First-principles data

At the r2SCAN+D3(BJ) level, ZrGeO$_4$ (zirconium germanate) in Pmn2$_1$ (remark: doubtful: it includes the strain energy of another functional's geometry) shows a formation energy from the elements of -2.71 eV/atom.